{"formula": "Ge4S2SeTe", "sg": "R3m", "xc": "r²SCAN", "density [g/cc]": 4.977, "mean nearest-neighbour (NN) spacing [angstrom]": 2.618, "unit-cell parameter a [angstrom]": 3.911, "c lattice constant [angstrom]": 42.40, "average nearest-neighbor distance at the 6-coordinate Ge site [angstrom]": 2.891}
{"formula": "MgAu4As2", "sg": "P42/mnm", "xc": "PBEsol", "density [g/cc]": 11.77, "mean nearest-neighbour (NN) spacing [angstrom]": 2.543, "unit-cell parameter a [angstrom]": 7.890, "c lattice constant [angstrom]": 4.363, "average nearest-neighbor distance at the 7-coordinate As site [angstrom]": 2.639}
{"formula": "CaHfPb2O6", "sg": "P4mm", "xc": "r²SCAN", "density [g/cc]": 8.273, "mean nearest-neighbour (NN) spacing [angstrom]": 2.147, "unit-cell parameter a [angstrom]": 4.116, "c lattice constant [angstrom]": 8.638}
{"formula": "CaPt4O8", "sg": "R-3m", "xc": "r²SCAN", "density [g/cc]": 8.292, "mean nearest-neighbour (NN) spacing [angstrom]": 2.089, "unit-cell parameter a [angstrom]": 6.372, "c lattice constant [angstrom]": 16.21, "average nearest-neighbor distance at the 6-coordinate Pt site [angstrom]": 2.090}
{"formula": "NbCr4Al3", "sg": "P4/mmm", "xc": "PBEsol", "density [g/cc]": 5.722, "mean nearest-neighbour (NN) spacing [angstrom]": 2.619, "unit-cell parameter a [angstrom]": 3.056, "c lattice constant [angstrom]": 11.87, "average nearest-neighbor distance at the 14-coordinate Nb site [angstrom]": 2.791}
{"formula": "A15 V3Co", "case": "ε_[110] = +1%, uniaxial", "xc": "r²SCAN", "density [g/cc]": 7.123, "mean nearest-neighbour (NN) spacing [angstrom]": 2.376, "distance from vanadium to the closest atom in its first coordination shell [angstrom]": 2.304, "longest center-to-vertex distance in the V coordination polyhedron [angstrom]": 2.844, "mean lateral strain ε_lat [%]": -0.289}
{"formula": "Cs2BaCdAs2", "sg": "C2", "xc": "HSE06", "density [g/cc]": 4.634, "mean nearest-neighbour (NN) spacing [angstrom]": 3.149, "unit-cell parameter a [angstrom]": 15.02, "b-axis lattice constant [angstrom]": 15.01, "c lattice constant [angstrom]": 11.16, "∠(a, c) of the conventional cell [°]": 130.7}
{"formula": "cubic perovskite LiTaO3", "xc": "HSE06", "density [g/cc]": 6.488, "mean nearest-neighbour (NN) spacing [angstrom]": 2.124, "unit-cell parameter a [angstrom]": 3.923, "average nearest-neighbor distance at the 12-coordinate Li site [angstrom]": 2.774, "measured": "LiTaO3 (R3c): density 7.3 g/cm³"}
{"formula": "LaScO3", "sg": "Imma", "xc": "r²SCAN", "density [g/cc]": 5.758, "mean nearest-neighbour (NN) spacing [angstrom]": 2.148, "unit-cell parameter a [angstrom]": 5.721, "b-axis lattice constant [angstrom]": 8.138, "c lattice constant [angstrom]": 5.745, "average nearest-neighbor distance at the 6-coordinate Sc site [angstrom]": 2.101, "measured": "LaScO3 (perovskite, Pnma): density 5.786 g/cm³ (from unit-cell volume)"}
{"formula": "LiCu2F6", "sg": "P321", "xc": "r²SCAN", "density [g/cc]": 4.428, "mean nearest-neighbour (NN) spacing [angstrom]": 1.874, "unit-cell parameter a [angstrom]": 4.972, "c lattice constant [angstrom]": 4.345, "average nearest-neighbor distance at the 6-coordinate Cu site [angstrom]": 1.952}
{"formula": "CSe2", "sg": "Cmce", "case": "under 2 GPa pressure", "xc": "HSE06+D3", "density [g/cc]": 3.679, "mean nearest-neighbour (NN) spacing [angstrom]": 1.686, "minimum distance from C to any other atom [angstrom]": 1.686}
{"formula": "Ir12Co2Ni", "sg": "I4/m", "xc": "r²SCAN", "density [g/cc]": 20.06, "mean nearest-neighbour (NN) spacing [angstrom]": 2.662, "unit-cell parameter a [angstrom]": 6.000, "c lattice constant [angstrom]": 11.42, "average nearest-neighbor distance at the 12-coordinate Ni site [angstrom]": 2.684}